DFT results

LAK on r2SCAN geometries run on a-InGaZnO4, H atom (neighbours Ga at 1.74 Å (which has 4 O), Zn at 1.79 Å (4 O); nearest O at 2.45 and 2.48 Å) at an O vacancy holding one H (charge 0; as H on metal; the missing O was bonded to 2 In and 1 Zn; nearest metals In at 2.0 Å, In at 2.0 Å, Zn at 2.2 Å, Ga at 2.9 Å and Ga at 3.0 Å) (remark: a learned potential made the glass; it may ionize in a larger cell; this form is never the stable one in HSE06) finished: s-channel spin population in the atom's projector augmented-wave sphere = 0.019 electrons
r2SCAN run on amorphous gallium zinc oxide with an atomic Ga:Zn ratio of 1:2, O atom (neighbours Ga at 1.82 Å (which has 3 O), Zn at 1.92 Å (4 O), Zn at 1.96 Å (4 O); 3.38 Å from the defect) at an O vacancy holding one H (charge 0; as H on metal; the missing O was bonded to 1 Ga and 2 Zn; nearest metals Zn at 1.7 Å, Ga at 1.9 Å, Zn at 2.3 Å, Zn at 3.2 Å and Zn at 3.4 Å) (remark: a learned potential made the glass; it may ionize in a larger cell; this form is never the stable one in HSE06) finished: s-channel spin population in the atom's projector augmented-wave sphere = 0.006 electrons, spin-up minus spin-down p occupancy of the atom's PAW sphere = 0.063 electrons
r2SCAN run on a-In–Ga–Zn–O with cation ratio In:Ga:Zn = 2:1:2, In atom (neighbours O at 2.06, 2.11, 2.19, 2.26, 2.29 and 2.49 Å; nearest metal Ga at 2.86 Å; 5.68 Å from the defect) at an O vacancy holding one H (charge 0; as H on metal; the missing O was bonded to 2 In and 1 Zn; nearest metals Zn at 1.8 Å, In at 2.2 Å, In at 2.3 Å, Zn at 2.9 Å and Ga at 3.5 Å) (remark: a learned potential made the glass; it may ionize in a larger cell; this form is never the stable one in HSE06) finished: s-channel spin population in the atom's projector augmented-wave sphere = 0.007 electrons, spin-up minus spin-down p occupancy of the atom's PAW sphere = 0.004 electrons, d contribution to the atomic spin moment inside the PAW sphere = 0.002 electrons
r2SCAN run on amorphous Ga-Zn oxide (Ga:Zn = 5:1), Ga atom (neighbours O at 1.85, 1.91 and 1.92 Å; nearest metal Zn at 2.86 Å; 1.73 Å from the defect) with the most spin in its sphere at an O vacancy with two H 2.3 and 2.4 Å away (charge +1; as H2; the missing O was bonded to 3 Ga; the metals nearest to the vacant site are Ga at 1.7 Å, Ga at 2.6 Å, Ga at 2.8 Å, Ga at 2.9 Å and Ga at 3.4 Å) (remark: a learned potential made the glass; this form is never the stable one in HSE06) finished: s-channel spin population in the atom's projector augmented-wave sphere = 0.205 electrons, spin-up minus spin-down p occupancy of the atom's PAW sphere = 0.139 electrons, d contribution to the atomic spin moment inside the PAW sphere = -0.003 electrons
LAK on r2SCAN geometries run on amorphous In-Ga-Zn oxide (In:Ga:Zn = 2:1:1), Ga atom (neighbours O at 1.83, 1.83 and 1.91 Å; nearest metal In at 2.97 Å; 1.81 Å from the defect) with the most spin in its sphere at an O vacancy with one H 3.2 Å away (charge 0; as H on metal; the missing O was bonded to 2 Ga and 1 Zn; the metals nearest to the vacant site are Ga at 1.8 Å, In at 1.9 Å, Zn at 1.9 Å, Ga at 3.2 Å and Ga at 3.3 Å) (remark: a learned potential made the glass; this form is never the stable one in HSE06) finished: s-channel spin population in the atom's projector augmented-wave sphere = 0.090 electrons, spin-up minus spin-down p occupancy of the atom's PAW sphere = 0.101 electrons, d contribution to the atomic spin moment inside the PAW sphere = 0.006 electrons
HSE06 on r2SCAN geometries run on a-In–Ga–Zn–O with cation ratio In:Ga:Zn = 2:3:1, Ga atom (neighbours O at 1.80, 1.84, 1.87 and 1.90 Å; nearest metal In at 3.04 Å; 4.0 Å from the defect) at an O vacancy with one H 2.3 Å away (charge 0; as H on metal; the missing O was bonded to 2 In and 1 Ga; the metals nearest to the vacant site are Ga at 1.6 Å, In at 1.9 Å, In at 3.3 Å, In at 3.4 Å and Ga at 3.6 Å) (remark: a learned potential made the glass; this form is never the stable one in HSE06) finished: s-channel spin population in the atom's projector augmented-wave sphere = 0.002 electrons, spin-up minus spin-down p occupancy of the atom's PAW sphere = 0.002 electrons, d contribution to the atomic spin moment inside the PAW sphere = 0.001 electrons
r2SCAN run on amorphous indium zinc oxide with an atomic In:Zn ratio of 2:1, H atom (neighbours Zn at 1.61 Å (which has 3 O), Zn at 1.66 Å (3 O); nearest O at 2.54 and 2.55 Å) at an O vacancy holding one H (charge 0; as H on metal; the missing O was bonded to 2 In and 2 Zn; nearest metals Zn at 1.8 Å, Zn at 2.1 Å, In at 2.5 Å, In at 2.8 Å and In at 3.1 Å) (remark: a learned potential made the glass; it may ionize in a larger cell; this form is never the stable one in HSE06) finished: s-channel spin population in the atom's projector augmented-wave sphere = 0.009 electrons
LAK on r2SCAN geometries run on amorphous gallium zinc oxide with an atomic Ga:Zn ratio of 1:1, O atom (neighbours Ga at 1.85 Å (which has 4 O), Ga at 1.90 Å (4 O), Ga at 1.93 Å (3 O); 3.18 Å from the defect) at an O vacancy holding one H (charge 0; as H on metal; the missing O was bonded to 1 Ga and 3 Zn; nearest metals Zn at 1.8 Å, Zn at 1.9 Å, Ga at 1.9 Å, Ga at 2.9 Å and Zn at 3.0 Å) (remark: a learned potential made the glass; it may ionize in a larger cell; this form is never the stable one in HSE06) finished: s-channel spin population in the atom's projector augmented-wave sphere = 0.011 electrons, spin-up minus spin-down p occupancy of the atom's PAW sphere = 0.040 electrons